Simulation summary

formula	space group	theory	result
La8CoNi2	No. 12	r2SCAN meta-GGA	mean Bader charge (La) 0.61 e; mean Bader charge (Co) -1.56 e; mean Bader charge (Ni) -1.65 e
CaMgAg4	No. 216	r2SCAN meta-GGA	unscreened plasma energy of free electrons 5.92 eV; lowest plasmon 9.07 eV; plasmonic quality −ε1/ε2 at 633 nm 2.1; sunlight absorbed by an opaque piece 21 %; daylight through a 10 nm film 46 %; mean interband ε2 from 800 to 2500 nm 30
Pd6Pt2Bi	No. 12	r2SCAN meta-GGA	absorption of a small sphere in water (400 to 700 nm) 15 μm²/μm³; absorption of a small sphere in water (700 to 1350 nm) 3.6 μm²/μm³
Ti3Nb2B6	No. 65	r2SCAN meta-GGA	shear modulus 213 GPa; Young's modulus 497 GPa; Poisson ratio 0.17; density 5.77 g/cm³; hydrostatic bulk modulus 248 GPa; universal anisotropy index 0.09
Rh2SiAs	No. 31	r2SCAN meta-GGA	nearest neighbours (Rh–Si) 2.39 Å; nearest neighbours (Rh–As) 2.44 Å
RbYbGaTe3	No. 63	r2SCAN+rVV10	states at the Fermi level 0.71 per eV per atom
Cu2Te2Se	No. 2	r2SCAN meta-GGA	nearest neighbours (Cu–Se) 2.35 Å; nearest neighbours (Cu–Te) 2.54 Å
Hf4VBi2	No. 140	r2SCAN meta-GGA	electrons per atom (filled shells, Bi 6p) 3.7; band centre from the Fermi level (filled shells, Bi 6p) -2.57 eV
V4CoIr5	No. 123	r2SCAN meta-GGA	states at Fermi level with spin-orbit coupling 1.01 per eV per atom; cohesive energy with spin-orbit coupling 5.95 eV/atom
KNaTiBr6	No. 149	r2SCAN+rVV10	volume 32.4 Å³/atom
RbNi4(PO4)3	No. 58	r2SCAN+U	mean Bader basin volume (Rb) 24.6 Å³; mean Bader basin volume (Ni) 9.5 Å³; mean Bader basin volume (P) 2.8 Å³; mean Bader basin volume (O) 14.0 Å³
Cu4Au2Zn	No. 139	r2SCAN meta-GGA	unscreened plasma energy of free electrons 5.89 eV; least unscreened plasma energy over polarisations 5.52 eV; plasmonic quality −ε1/ε2 at 633 nm 1.3; sunlight absorbed by an opaque piece 24 %; daylight through a 10 nm film 35 %; width of hyperbolic range 0.00 eV
Pd8Cu2Ge	C2/m	r2SCAN meta-GGA	electrons per atom (filled shells, Pd 4d) 9.4; band centre from the Fermi level (filled shells, Pd 4d) -2.61 eV; electrons per atom (filled shells, Cu 3d) 9.8; band centre from the Fermi level (filled shells, Cu 3d) -1.99 eV; electrons per atom (filled shells, Ge 4s) 1.4; band centre from the Fermi level (filled shells, Ge 4s) -9.20 eV
MgFeTiO4	P4122	r2SCAN+U	mean electron effective mass 9.10 m_e
LaAgCdAs2	No. 156	r2SCAN meta-GGA	electrons per atom (filled shells, La 5d) 2.0; electrons per atom (filled shells, La 4f) 0.2; band centre from the valence band top (filled shells, La 4f) -1.52 eV; electrons per atom (filled shells, Ag 4d) 9.8; band centre from the valence band top (filled shells, Ag 4d) -4.52 eV; electrons per atom (filled shells, Cd 4d) 10
hexagonal zirconium monoxide	No. 189	r2SCAN meta-GGA	mean Bader charge (Zr) 1.43 e; mean Bader charge (O) -1.43 e